First-principles data

At the r2SCAN+D3(BJ) level, an antimony-for-molybdenum substitution ($\mathrm{Sb_{Mo}}$) (site 2 of 2) in MoS$_{2}$Se$_{2}$W (space group No. 6) (1 of 4 replaced) shows a maximum spin magnetic moment on a single atom of 0.210 μ_B.
According to DFT-PBEsol, Al$_{3}$BGaIn$_{4}$N$_{12}$Sc$_{3}$ (space group No. 143) has a formation energy from the elements of -0.81 eV per atom.